Calculated properties

DFT-PBEsol run on InAu7O4 (C2/m) finished: calculated minimum direct band gap = 0.646 eV